Computed values

At the dielectric-dependent PBE0 level, the a-SiO0.8N0.8–Ge interface (remark: a learned potential made the glass; this method failed its lab check) shows a calculated band gap of the dielectric of 6.428 eV. According to r2SCAN, the a-AlYO3–GaN interface (remark: a learned potential made the glass) has a volumetric mass density of the gate dielectric of 4.063 g/cm³ and an optical dielectric constant of the insulator of 3.221. At the r²SCAN+rVV10 level, Ru(0001) on top of SrO2(001) shows a shortest interatomic distance across the interface of 1.95 Å and a potential step due to the interface dipole of -0.04 eV. At the r2SCAN level, an a-SiO2/mostly crystalline HfO2 interface with a 50/50 Li/Sc mixed-oxide layer (remark: a learned potential made the glass) shows a gate threshold voltage shift of -0.654 V, an increase in total thickness (Δd) of 1.522 Å and an energy difference ΔE per cation relative to the parent oxide crystal of -0.225 eV. According to r²SCAN+rVV10, VRh3(100) on top of Bi2GeO5(100) has a shortest interatomic distance across the interface of 1.86 Å and a potential step due to the interface dipole of -0.41 eV. According to r²SCAN+rVV10 with HSE06 band edges, CaZn2As2(0001) with a Rh(111) overlayer (remark: this method failed a lab check: a barrier's change between two metals on one substrate) has a Φ_Bn of 0.58 eV and a Φ_Bp of 0.63 eV. At the r²SCAN+rVV10 with HSE06 band edges level, Hf(0001) on top of ThO2(110) (fluorite structure) shows a Φ_Bn of 1.86 eV. According to r²SCAN+rVV10, AlGaN2(010) on top of Ni(100) (remark: an idealized interface; this method failed its lab check) has a static (relaxed-ion) inverse interfacial capacitance of -1.1 m²/F and a relaxed-ion equivalent oxide thickness change ΔEOT of -0.4 Å. According to r²SCAN+rVV10 with HSE06 band edges, BaO2(110) with a Cr3C(001) overlayer (remark: this method failed a lab check: a barrier's change between two metals on one substrate) has a Φ_Bn of -0.19 eV and a Φ_Bp of 4.05 eV. At the r2SCAN level, GaSb(100) covered by CuS shows an interface energy E_int of 0.23 J/m2. According to a dielectric-dependent hybrid + SOC, the PbHfO3/PbZr0.75Sn0.25O3 heterojunction grown on PbZr0.75Sn0.25O3(001) has a ΔE_v (PbHfO3 relative to PbZr0.75Sn0.25O3) of 0.057 eV, a calculated E_g(PbHfO3) of 3.424 eV and a calculated E_g(PbZr0.75Sn0.25O3) of 3.600 eV. According to r²SCAN+rVV10, Pnma Nb2C(011) on Fm-3m Pt(100) has a work of interfacial separation of 4.93 J/m2, a shortest interatomic distance across the interface of 2.07 Å and a contact potential difference Φ(Nb2C) − Φ(Pt) of -1.94 eV. According to r2SCAN, Si(001)/ScSi(010) heterointerface with Ge atoms occupying Si sites (at a coverage of 0.42 × 10¹⁴ atoms cm⁻²) (remark: the Fermi level reaches a band edge; an idealized interface; this method failed its lab check) has a change in n-type Schottky barrier height (doped − undoped) of 0.00 eV. According to r²SCAN+rVV10, Pd2Si(11-21) on top of CuSe2(010) has a work of interfacial separation of 1.06 J/m2, a shortest interatomic distance across the interface of 2.30 Å and a contact potential difference Φ(Pd2Si) − Φ(CuSe2) of -0.11 eV. According to dielectric-dependent PBE0, the a-Ho2O3–Ge interface (remark: a learned potential made the glass; this method failed its lab check; 4f levels left out) has a calculated band gap of the dielectric of 5.244 eV. According to r²SCAN+rVV10, a bilayer with WTeSe on top of MoSeS has an interface binding energy of 17.59 meV/Å^2, a d_int of 3.431 Å and an interface dipole barrier of -0.072 eV. According to r²SCAN with HSE06 band edges, Si(111) covered by LuSi (remark: this method failed its lab check) has a Φ_Bn of 0.41 eV and a Φ_Bp of 0.71 eV. According to r²SCAN+rVV10 with HSE06 band edges, La2SiO5(100) deposited on BaTiF6(10-10) has a ΔE_v (La2SiO5 relative to BaTiF6) of 3.52 eV and a ΔE_c (La2SiO5 relative to BaTiF6) of 3.13 eV. At the r²SCAN+rVV10 level, CaF2(111) on top of tetragonal BaTiO3(100) shows a work of interfacial separation of 0.81 J/m2, a shortest interatomic distance across the interface of 2.01 Å and a potential step due to the interface dipole of -0.68 eV. According to a dielectric-dependent hybrid + SOC, the KTaO3/KNbO3 heterojunction grown on SrTiO3(001) has a ΔE_v (KTaO3 relative to KNbO3) of -0.199 eV, a calculated E_g(KTaO3) of 3.854 eV and a calculated E_g(KNbO3) of 2.983 eV. At the r2SCAN level, the a-Sc0.7Zr0.3O1.65–In2AsP interface (remark: a learned potential made the glass; this method failed its lab check) shows a volumetric mass density of the gate dielectric of 4.135 g/cm³ and an optical dielectric constant of the insulator of 4.194. At the r²SCAN+rVV10 level, PtSe2(0001) on top of Ti3Al(0001) shows a work of interfacial separation of 2.13 J/m2, a shortest interatomic distance across the interface of 2.40 Å and a contact potential difference Φ(PtSe2) − Φ(Ti3Al) of 0.61 eV. At the r²SCAN+rVV10 level, cubic C(111) on top of CoSi2(111) (remark: an idealized interface; this method failed its lab check) shows an inverse interfacial capacitance density in the optical limit of -3.2 m²/F and an extra SiO₂-equivalent thickness with electronic screening only of -1.1 Å. At the r²SCAN+rVV10 with HSE06 band edges level, Cmcm Pd3S(001) on P63mc AlN(11-20) (remark: this method failed a lab check: a barrier's change between two metals on one substrate) shows a Φ_Bn of 3.42 eV and a Φ_Bp of 2.23 eV.